Computed values

compound  system  theory  remark  result
H interstitial near Si₃N₄ on both polar faces of Al₀.₂₅Ga₀.₇₅N  5.0 Å into the amorphous Si3N4 from interface 1, the metal face, (0001), of Al0.25Ga0.75N against Si3N4, bonded to 1 N at charge +1, bonded to 1 Si at charge -1  HSE  one site in one model; a metastable level; this method missed its lab check  0/-1 trap level above the Al₀.₂₅Ga₀.₇₅N valence band edge 1.56 eV; thermodynamic transition level (0/-1), energy below the conduction band edge of Al₀.₂₅Ga₀.₇₅N 2.17 eV; E(0/-1) − EV, with EV of amorphous Si₃N₄ 1.02 eV; EC − Et (0/-1, a-Si₃N₄) 3.43 eV
H interstitial near the Al₂O₃/Al₀.₂₅Ga₀.₇₅N(0001) interface  5.0 Å into the amorphous Al2O3 from interface 1, the Ga face, (0001), of Al0.25Ga0.75N against Al2O3, bonded to 1 O at charge +1, bonded to 2 Al at charge -1  TASK  one site in one model; one charge is only metastable; the H stays a proton, with its electrons on the stack's own atoms; the same calculation in HSE06 missed its lab check  +1/0 trap level above the Al₀.₂₅Ga₀.₇₅N valence band edge 4.53 eV